## tetragonal LiZnPS4 (lithium zinc thiophosphate) [I-4]
r²SCAN shifted to the HSE06 gap results
onset of direct absorption at 1 per μm: 4.32 eV
computed onset above band gap: 0.47 eV
onset of direct absorption at 10 per μm: 5.02 eV
direct absorption at 589 nm: 0.00 per μm
efficiency of an ideal solar cell 0.5 μm thick by direct absorption: 0.0 %

## monoclinic AuBa3As [C2/m]
r²SCAN+rVV10 results
site moments (Au): 0.08 μB

## orthorhombic Zr2EuPbO6 [Imm2]
r²SCAN shifted to the HSE06 gap results
computed onset above band gap: 0.03 eV
onset of direct absorption at 10 per μm: 2.39 eV
direct absorption at 589 nm: 3.2 per μm
efficiency of an ideal solar cell 0.5 μm thick by direct absorption: 23.4 %

## cubic NiCo4Hf [F-43m]
r²SCAN+SOC results
orbital moments (spins along a, Hf): -0.022 μB
orbital moments (spins along a, Co): 0.083 μB
orbital moments (spins along a, Ni): 0.051 μB